First-principles data

When the (100) face of Zr$_{8}$CN$_{2}$ (C2/m, No. 12) (outermost layer Zr, subsurface Zr$_{3}$N) is calculated with DFT (r2SCAN), the surface energy is 1.7 J/m².
When an O vacancy in InNbO$_{4}$ (indium niobium oxide) (P2/c, No. 13) (4g (0.24, 0.12, 0.6)) is calculated with r2SCAN with HSE06 band edges (remark: further charges may be stable), the transition level above valence band (+2/0) is 3.27 eV, the transition level below conduction band (+2/0) is 1.53 eV, the transition level above valence band (0/-1) is 4.09 eV, the transition level below conduction band (0/-1) is 0.71 eV, the transition level above valence band (-1/-2) is 4.67 eV and the transition level below conduction band (-1/-2) is 0.14 eV.
We ran r2SCAN+rVV10 on the Sr-Sn-Bi compound SrSnBi (Cmcm, No. 63) and found that its volume is 34 Å³ per atom.
We ran DFT (r2SCAN) on the (10$\bar{1}$0) face of Co$_{2}$GaGe$_{2}$ (cobalt gallium germanide) (P$\bar{3}$m1, No. 164) (outermost layer CoGe, subsurface CoGe) and found that its work function is 4.7 eV.